Within RPBE + harmonic transition-state theory on rescaled rev-vdW-DF2 geometries and vibrations, outward hopping of B atoms at the TiSi(210) surface with Si/Ti termination (axes b < c < a, 1.0 B atoms/nm², from its most stable site up to 2.15 Å deep to that on the surface) (remark: not checked against measurements; run without spin, though it may be magnetic; a host atom moved far off its site; the saddle leads to a state with a displaced host atom) is found to have a lg(k/s⁻¹) at 200 °C of -8.1, a lg(k/s⁻¹) at 300 °C of -4.4 and a lg(k/s⁻¹) at 400 °C of -1.8.